{"compound": "tetragonal N3 Nb4", "space_group": "I4/mmm", "system": "Cl bound to the N vacancy, energetically preferred site on the N sublattice", "method": "r2SCAN+rVV10 on rescaled r2SCAN geometries", "remark": "not checked against measurements; includes the vacancy's move to another kind of site", "log10 of the vacancies per host atom needed to trap half of the Cl (100 °C)": -11.9, "log10 of the vacancies per host atom needed to trap half of the Cl (400 °C)": -6.8, "log10 of the vacancies per host atom needed to trap half of the Cl (800 °C)": -4.4}
{"compound": "VN", "space_group": "P-6m2", "system": "Cl trapped at a vacancy of N", "method": "RPBE on rescaled r2SCAN geometries", "remark": "not checked against measurements; the lowest interstitial has a host atom off its site, which may take a high barrier to reach; in the undisturbed crystal it would dissolve less, bind to vacancies much more strongly and perhaps move faster; the small cell strains the interstitial, raising its energy", "log10 of the vacancies per host atom needed to trap half of the Cl (100 °C)": -99.0, "log10 of the vacancies per host atom needed to trap half of the Cl (400 °C)": -54.7, "log10 of the vacancies per host atom needed to trap half of the Cl (800 °C)": -34.1}
{"compound": "tetragonal Si2 W1", "space_group": "I4/mmm", "system": "Cl bound to the Si vacancy", "method": "RPBE on rescaled r2SCAN geometries", "remark": "not checked against measurements", "log10 of the vacancies per host atom needed to trap half of the Cl (100 °C)": -83.8, "log10 of the vacancies per host atom needed to trap half of the Cl (400 °C)": -46.6, "log10 of the vacancies per host atom needed to trap half of the Cl (800 °C)": -29.3}
{"compound": "cubic N1 W1", "space_group": "Pm-3m", "system": "Cl bound to the N vacancy", "method": "PBEsol on rescaled r2SCAN geometries", "remark": "not checked against measurements; the lowest interstitial has a host atom off its site, which may take a high barrier to reach; in the undisturbed crystal it would dissolve less, bind to vacancies much more strongly and perhaps move faster", "log10 of the vacancies per host atom needed to trap half of the Cl (100 °C)": -43.4, "log10 of the vacancies per host atom needed to trap half of the Cl (400 °C)": -23.8, "log10 of the vacancies per host atom needed to trap half of the Cl (800 °C)": -14.7}